- BaZnHgAlGe (C2): BLYP (remark: doubtful: it includes the strain energy of another functional's geometry) excess enthalpy over a mechanical mixture of Imm2 BaZn2AlGe and Imm2 BaHg2AlGe -22.80 meV atom⁻¹